Calculated properties

According to r²SCAN+rVV10, the reaction SiH3* → SiH2* + H* (decomposition of an adsorbed fragment; the group's H moves to a surface Al atom that is three or more bonds from its site, and its Si atom bonds to a surface N atom that is two bonds from its site) at two bonded surface atoms (Al-H and N-SiH3) on otherwise clean AlN(10$\bar{1}$0) (1.23 nm² cell) has a length of the new H-Al bond in the product of 1.60 Å and a length of the new Si-N bond in the product of 1.82 Å.